Computed values

Compound  System  Method  Remark  Result
In-Ga-Zn oxide (amorphous, 1:4:1 metal atomic ratio)  Ga atom (bonded to 5 O at 1.83 to 2.18 Å), defect-free, melt-quenched sample 7  r2SCAN  such values missed their lab check; a learned potential made the glass  quadrupole coupling C_Q of ⁷¹Ga -31.9 MHz; field-gradient asymmetry η 0.44
amorphous GaZnO_x (Ga/Zn = 1/1)  Ga atom (bonded to 4 O; 3.80 Å from the defect) at an O vacancy holding two H (charge 0; as two H on metals; the missing O was bonded to 2 Ga and 1 Zn; nearest metals Ga at 1.8 Å, Ga at 1.9 Å, Zn at 2.4 Å, Zn at 2.6 Å and Ga at 3.4 Å)  HSE06 on r2SCAN geometries  such values missed their lab check; a learned potential made the glass; includes a lasting rearrangement of the glass; the sign means little, as η is near 1  quadrupole coupling C_Q of ⁷¹Ga -10.1 MHz
amorphous InGaO_x (In/Ga = 1/2)  Ga atom (with a share of the trapped electrons; neighbours O at 1.87, 1.99, 2.02 and 2.02 Å; nearest metal In at 2.96 Å; 1.79 Å from the defect) at an O vacancy (charge 0; the missing O was bonded to 3 In and 1 Ga; nearest metals Ga at 1.8 Å, In at 2.0 Å, In at 2.0 Å, In at 2.8 Å and In at 3.6 Å)  r2SCAN  such values missed their lab check; a learned potential made the glass; the sign means little, as η is near 1  quadrupole coupling C_Q of ⁷¹Ga 9.6 MHz; field-gradient asymmetry η 0.97
amorphous In-Ga oxide (In:Ga = 1:5)  Ga atom (bonded to 4 O; to 5 O without the defect; 3.06 Å from the defect) at an O vacancy (charge +2; the missing O was bonded to 1 In and 2 Ga; nearest metals Ga at 2.1 Å, Ga at 2.3 Å, In at 2.4 Å, Ga at 3.1 Å and Ga at 3.2 Å)  LAK on r2SCAN geometries  such values missed their lab check; a learned potential made the glass; includes a lasting rearrangement of the glass  quadrupole coupling C_Q of ⁷¹Ga 16.2 MHz
amorphous Ga-Zn oxide (Ga:Zn = 5:1)  Ga atom (bonded to 4 O; 3.30 Å from the defect) at interstitial H (charge -1; as a hydroxyl; nearest metals Zn at 2.3 Å, Ga at 2.3 Å, Ga at 2.4 Å, Ga at 2.7 Å and Ga at 3.0 Å)  LAK on r2SCAN geometries  such values missed their lab check; a learned potential made the glass; metals trap two of the electrons; includes a lasting rearrangement of the glass; the sign means little, as η is near 1  quadrupole coupling C_Q of ⁷¹Ga -19.6 MHz